Simulation summary

crystal  symmetry  theory  remark  E_mix (ref. CaSn₃Se₄ and CaSn₃S₄, both Pm-3m) [meV/atom]
CaSn3Se2S2  P4/mmm  r²SCAN  doubtful: the cell and its end members may not have kept one structure  17.80